Computed values

HSE06 run on La3RhPt2Sn3 [P-62m], (10-10) surface, 19.7 Å film finished: work function φ = 2.70 eV
r2SCAN+D3(BJ)-ATM run on ZnAgPdBa [No. 160], (11-20)-oriented surface, 4.5 Å thick film finished: γ_surf = 0.86 J/m2
HISS run on K2Pb2Ge2O7 [P-3], neutral O vacancy (4-fold site), 26-atom cell finished: theoretical widest gap in the density of states around EF = 3.100 eV, theoretical energy gap between occupied and unoccupied states = 3.100 eV
r2SCAN run on SrN (strontium mononitride) [No. 12], (001)-oriented surface, 13.3 Å thick film finished: work function φ = 1.71 eV